First-principles data

Ba3 Nb1 Se9 Sr1 Ta1 (#156) by r²SCAN → average volume per atom 31.4 Å³/atom
Al1 Ru1 Ti2 (#71) by MACE-MPA-0 (machine-learned potential) → average volume per atom 15.4 Å³/atom
Ta1 Ti3 Zn2 (#164) by PBEsol → average volume per atom 15.6 Å³/atom
Al1 Ga1 O4 Zn1 (#160) by PET-MAD-S 1.6 (machine-learned potential) → average volume per atom 10.3 Å³/atom